{"compound": "LaYAl2O6", "space_group": "R32, rhombohedral", "method": "PBE", "volumetric mass density [g/cm^3]": 5.813, "mean nearest-neighbour distance [Å]": 2.003, "lattice constant a [Å]": 5.362, "lattice parameter c [Å]": 13.00, "average distance from La to its 12 nearest neighbors [Å]": 2.686, "average distance from Y to its 12 nearest neighbors [Å]": 2.679}